Simulation summary

formula; symmetry; functional; volume [Å3/atom]
monoclinic Ni₂InSb; P2₁, monoclinic; MACE-MPA-0 (machine-learned potential); 16.7